Calculated properties

We ran rev-vdW-DF2 on an ordered monolayer of the phosphonic acid C6H7O3P (R-PO(OH)2 → RPO3* + H2, R = phenyl) on bare Ru(0001) (3.97 molecules per nm², 2 per cell) (remark: this kind of calculation missed its lab check) and found that its molecular layer thickness, taken as the vertical distance from the uncoated surface's top atom to the layer's top atom, H not counted is 7.1 Å.

We ran RPBE on rescaled r2SCAN geometries on a free-standing 1.78 nm thick (110) film of Mo (Im-3m) (8 atomic layers, with 7.1 F atoms/nm² adsorbed in an ordered layer on the top face, 300 K, current along [001]) (remark: not checked against measurements) and found that its ballistic Landauer conductance per unit width at μ − E_F = -0.2 eV is 23.7 G₀/nm, its ballistic Landauer conductance per unit width at μ − E_F = -0.1 eV is 24.3 G₀/nm, its ballistic Landauer conductance per unit width at μ − E_F = +0.1 eV is 23.8 G₀/nm and its ballistic Landauer conductance per unit width at μ − E_F = +0.2 eV is 25.0 G₀/nm.

When the (110) face of copper with one ruthenium atom incorporated substitutionally in its first atomic layer is calculated with RPBE on rescaled rev-vdW-DF2 geometries (remark: the same calculation in rev-vdW-DF2 missed its lab check on pure metals), the substitution energy E_sub (Ru on the Cu site, elemental solid reference states) is 1.92 eV and the segregation energy ΔE_seg referenced to a like site 3.7 Å beneath the surface (negative values favour this site) is 1.02 eV.

When the gas-phase dissociative electron attachment e⁻ + AlMe(OSiMe3) → AlMe + OSiMe3⁻ is calculated with ωB97M-V//ωB97X-D3(BJ) (remark: not checked against measurements), the 0 K thermochemical limit for the reaction is 1.17 eV.

When Hf(NO3)4 adsorbed on AlN(0001) with every outermost Al atom capped, 75% by NH2 and 25% by NH3 (1.00 nm² surface unit cell, gas-phase pressure of 10 Pa) is calculated with transition-state theory on ωB97M-V//r2SCAN+rVV10 (remark: not checked against measurements; the adsorbed molecule has a nearly broken bond; the polar slab has an unscreened field), the log10 of the fractional coverage of physisorbed or chemisorbed intact molecules in equilibrium with the gas at 250 °C, not counting reactions is -7.4.

We ran r2SCAN+rVV10 on Mo(C6H6)2 adsorbed on bare Cu2O(111) (coverage 0.81 per nm², intact) (remark: at best metastable, as a reacted form is lower in r2SCAN+rVV10) and found that its shortest C(adsorbate)-Cu(surface) bond length is 2.12 Å, its maximum change in Mo–C bond length upon adsorption is -0.045 Å and its largest adsorption-induced change in C-C bond length is 0.040 Å.

When LiPtGa2 (Fm-3m) (r2SCAN lattice parameters and atomic positions) is calculated with r2SCAN+SOC, the areal ballistic conductance for transport normal to the (001) plane is 0.623 ×10¹⁵ S/m², the areal ballistic conductance for transport normal to the (110) plane is 0.626 ×10¹⁵ S/m² and the areal ballistic conductance for transport normal to the (111) plane is 0.660 ×10¹⁵ S/m².

We ran r2SCAN+rVV10 on the P21/c monoclinic phase of Hf0.5Zr0.5O2 with Y dopants on 9.38% of cation sites and P co-dopants on 9.38% (fully relaxed, single Hf13Zr13Y3P3O64 SQS) (remark: not checked against measurements; a more distorted form of the stress-free monoclinic phase is lower) and found that its shortest pseudocubic lattice parameter is 5.122 Å, its intermediate pseudocubic lattice parameter is 5.165 Å and its maximum pseudocubic lattice parameter is 5.363 Å.

When the bimolecular oxidative-addition reaction between IrH(CO)3(g) and H2(g) producing IrH3(CO)3(g) is calculated with transition-state theory with Eckart tunneling on ωB97M-V//ωB97X-D3(BJ) (remark: this method missed its lab check on rates; may be far slower at low pressure), the log₁₀ of the second-order rate constant (cm³ molecule⁻¹ s⁻¹) in the infinite-pressure limit at 100 °C is -11.3, the log₁₀ of the second-order rate constant (cm³ molecule⁻¹ s⁻¹) in the infinite-pressure limit at 200 °C is -11.0, the log₁₀ of the second-order rate constant (cm³ molecule⁻¹ s⁻¹) in the infinite-pressure limit at 300 °C is -10.9 and the log₁₀ of the second-order rate constant (cm³ molecule⁻¹ s⁻¹) in the infinite-pressure limit at 400 °C is -10.7.

We ran ωB97M-V//ωB97X-D3(BJ) on gaseous RuCpEt(CO)2 (name: dicarbonyl(cyclopentadienyl)(ethyl)ruthenium) and found that its Ru 4d character of the orbital vacated on vertical ionization is 43 %, its C 2p character of the orbital vacated on vertical ionization is 41 %, its O 2p character of the orbital vacated on vertical ionization is 10 % and its RMS radius of the orbital vacated by vertical ionization is 2.0 Å.

When an O atom (bonded to 2 Ga and 1 Zn at 1.81 to 2.02 Å) in amorphous In-Ga-Zn oxide (In:Ga:Zn = 1:2:1) (defect-free, quenched sample 4) is calculated with r2SCAN with semicore states (remark: such values missed their lab check; a learned potential made the glass), the ¹⁷O quadrupolar coupling constant C_Q is 5.62 MHz.

We ran B3LYP-D4/C-PCM on the 2nd intermediate in Ti-O cleavage with HF2⁻(aq) as the etching species and the TiF3-OTi(OH)3 cluster standing in for TiO2 (3 further explicit waters, etchant at 1 mol/L, a path on which the metal first binds the new group; at this point: with the bond whole and a new group other than water on the metal) and found that its length of the Ti–O bond to the leaving group is 1.951 Å.

When (Y_Hf, V_O) defect pair at the 180° domain wall parallel to (010) in the polar orthorhombic Pca2₁ phase of HfO2 (tetragonal distortion in antiphase across a Pbca-like boundary, polar layers not offset, net charge +1, pair at nonpolar parent coordinates (0, 0, 0) and (0.25, -0.25, 0.25), O site of coordination number 3, 53 Å² of boundary per pair) is calculated with PBEsol on r2SCAN+rVV10 geometries (remark: not checked against measurements; uncorrected for its images' field, which can attract the wall), the binding energy between defect and domain wall, E_b > 0 for attraction is -0.028 eV and the unsigned energy difference of the defect between the two domains is 0.196 eV.

When the reaction N-H* + Hf(NMe2)4 → N-Hf(NMe2)3* + HNMe2 (Hf(NMe2)4 = tetrakis(dimethylamido)hafnium) at a full inhibitor layer of CF3COOH (bound by CF3COOH + NH2* → C2O2F3* + NH3; 3.4 per nm²), less one molecule per cell, on amorphous Si3N4 with 4.3 NH2 and 4.3 NH per 100 Å² of surface (surface cell area 1.16 nm²) is calculated with r2SCAN+rVV10 (remark: not checked against measurements; its edge-sharing tetrahedra may be unusually reactive; one patch of a glass that a learned potential made; the slab has a lower form), the energy of the transition state with respect to the separated reactants is -0.16 eV, the activation energy E_a referenced to the adsorbed state is 0.64 eV, the increase in TS energy caused by the inhibitor, relative to the uninhibited surface, each at its best site is 0.75 eV, the reaction energy with the products still adsorbed, referenced to the separated reactants is -0.38 eV and the overall reaction energy, separated reactants to separated products is -0.22 eV.

We ran LAK ΔSCF on r2SCAN geometries on an Al atom (bonded to 4 O at 1.77 to 1.79 Å; 3.2 Å into the amorphous Al2O3 from the electrode's outer plane) in a stack of amorphous Al2O3 sandwiched between Mo(110) electrodes with 6.2 additional O atoms/nm² (remark: atoms' shifts narrowly missed their lab check; one small model of the interface; the stack has a lower, rebuilt form; the shift's zero is unsure by a few tenths of an eV; the frozen core made Al's shifts 12% off in test molecules) and found that its E_B − ⟨E_B⟩ for Al 2p (average taken in amorphous Al2O3, 3–5.5 Å from the metal) is 0.06 eV.

We ran LAK on r2SCAN geometries on an O atom (bonded to 1 Ga and 3 Zn; to 1 Ga and 2 Zn without the defect; 2.74 Å from the defect) at interstitial H (charge -1; as H on metal; nearest metals Zn at 1.6 Å, Zn at 1.8 Å, In at 2.7 Å, Zn at 3.2 Å and Zn at 3.6 Å) in a-InGaZnO4 cooled at a rate of 270 × 10¹² K/s (remark: such values missed their lab check; a learned potential made the glass; the structure isn't a minimum in HSE06; usually not the lowest form at this charge) and found that its ¹⁷O quadrupolar coupling constant C_Q is -3.67 MHz.